DFT results

Calculations on Ga5AlN6 (space group Cmmm) (biaxial ε_∥ = -2%, (001) plane) with DFT (r2SCAN) yield a lattice constant a of 4.105 angstrom, a lattice parameter b of 12.33 angstrom, a cell length c of 4.275 angstrom, a ρ of 7.056 g/cm³, a mean NN distance of 2.041 angstrom and a minimum distance from Al to its nearest neighbors of 2.012 angstrom.
Calculations on Ag3Au3O4 (space group R-3m) with DFT (r2SCAN) yield a lattice constant a of 6.556 angstrom, a cell length c of 13.34 angstrom, a ρ of 9.816 g/cm³ and a mean NN distance of 2.022 angstrom.
With DFT (r2SCAN), we obtain for Ge2Si (space group P-3m1) (biaxial ε_∥ = -0.75%, (0001) plane) a lattice constant a of 3.923 angstrom, a cell length c of 9.702 angstrom, a ρ of 4.451 g/cm³, a mean NN distance of 2.403 angstrom, a minimum distance from Ge to its nearest neighbors of 2.403 angstrom and a maximum distance from Ge to its first-shell neighbors of 2.445 angstrom.
With DFT (r2SCAN), we obtain for ZnGaPS (space group R3m) a lattice constant a of 3.834 angstrom, a cell length c of 18.83 angstrom, a ρ of 4.118 g/cm³ and a mean NN distance of 2.340 angstrom.